crystal  symmetry  system  functional  thermoelectric power for 10²⁰ electrons/cm³ at 300 K assuming a relaxation time inversely proportional to the density of states [μV/K]  Seebeck coefficient at 300 K and a hole concentration of 10²⁰ cm⁻³ (scattering rate proportional to the DOS) [μV/K]
AgYTe2  P-42_1m  temperature: 300, bands: hse06, doping: 20  Boltzmann transport with scattering in proportion to the density of states (r²SCAN's bands fitted to HSE06's, with spin-orbit coupling)  -72  43